When the rutile ruthenia (001) surface (10.8 Å film) is calculated with CHGNet 0.3.0 (machine-learned potential), the surface energy σ is 1.16 J m-2.
When the tetragonal IrCoCdSi (110) surface (P4mm, No. 99) (6.0 Å film) is calculated with PET-OMat-S (machine-learned potential), the surface energy σ is 1.47 J m-2.
When the (11-20) surface of AlZr (P-6m2) (7.7 Å film) is calculated with vdW-DF (remark: doubtful: it includes the strain energy of another functional's geometry), the surface energy σ is 1.26 J m-2.
When the (11-20) surface of MgSiN2 (P3m1) (4.6 Å film) is calculated with PBEsol, the surface energy σ is 1.38 J m-2.
We ran LDA on the (100) surface of rutile VO2 (P42/mnm) (9.1 Å film) and found that its surface energy σ is 1.01 J m-2.
When the monoclinic InGaS3 (010) surface (Cm, No. 8) (7.7 Å film) is calculated with MACE-MPA-0 (machine-learned potential), the surface energy σ is 0.25 J m-2.
We ran RPBE on the (100) surface of Pb2SnSe3 (Immm) (6.4 Å film) (remark: doubtful: it includes the strain energy of another functional's geometry) and found that its surface energy σ is 0.44 J m-2.
When the (11-20) surface of AgAl (R-3m) (7.4 Å film) is calculated with PBE, the surface energy σ is 0.80 J m-2.
When the (110) surface of B2 MnPd (Pm-3m) (4.3 Å film) is calculated with LDA (VWN) (remark: not the ground state; doubtful: it includes the strain energy of another functional's geometry), the surface energy σ is 1.74 J m-2.
When the orthorhombic nickel monogermanide (100) surface (8.0 Å film) is calculated with PBE (remark: doubtful: it includes the strain energy of another functional's geometry), the surface energy σ is 1.67 J m-2.
We ran PET-OMat-S (machine-learned potential) on the rhombohedral RhCo (10-10) surface (R-3m, No. 166) (5.3 Å film) and found that its surface energy σ is 2.23 J m-2.
We ran PBE on the (001) surface of PtPdSe2S2 (P21/c) (11.3 Å film) (remark: doubtful: it includes the strain energy of another functional's geometry) and found that its surface energy σ is 0.51 J m-2.
When the tetragonal SrCuNiAs2 (100) surface (I-4m2, No. 119) (4.1 Å film) is calculated with LDA (remark: doubtful: it includes the strain energy of another functional's geometry), the surface energy σ is 0.98 J m-2.
When the L11 CoPt (10-10) surface (R-3m, No. 166) (3.8 Å film) is calculated with PBEsol, the surface energy σ is 2.28 J m-2.
When the hexagonal Mg5In (10-10) surface (P-62m, No. 189) (9.6 Å film) is calculated with PET-OMAD-S (machine-learned potential), the surface energy σ is 0.73 J m-2.
When the monoclinic ordered Ga0.75Al0.25As0.5P0.5 (010) surface (Cm, No. 8) (5.9 Å film) is calculated with SevenNet-l3i5+D3(BJ) (machine-learned potential), the surface energy σ is 1.00 J m-2.
We ran MACE-MPA-0 (machine-learned potential) on the cubic Li2ZnGe (110) surface (F-43m, No. 216) (6.5 Å film) and found that its surface energy σ is 0.67 J m-2.
When the (110) face of cubic hafnium(IV) silicate (HfSiO4) (F-43m, No. 216) (8.7 Å film) is calculated with MACE-MPA-0 (machine-learned potential), the surface energy σ is 1.44 J m-2.
When the t-hafnium(IV) oxide (100) surface (5.4 Å film) is calculated with PBE, the surface energy σ is 1.72 J m-2.
We ran LDA on the (110) surface of CoAgCu (I4mm) (7.4 Å film) and found that its surface energy σ is 1.74 J m-2.
We ran PBE on the (101) face of tetrataenite (NiFe) (6.1 Å film) (remark: doubtful: it includes the strain energy of another functional's geometry) and found that its surface energy σ is 2.41 J m-2.
We ran MACE-MPA-0+D3(BJ) (machine-learned potential) on the 2H-copper indium oxide (11-20) surface (5.0 Å film) and found that its surface energy σ is 1.15 J m-2.
When the β-gallium sesquioxide (001) surface (C2/m, No. 12) (5.6 Å film) is calculated with MACE-MPA-0 (machine-learned potential), the surface energy σ is 0.61 J m-2.
When the ThCr2Si2-type YIr2Si2 (100) surface (10.0 Å film) is calculated with LDA, the surface energy σ is 2.45 J m-2.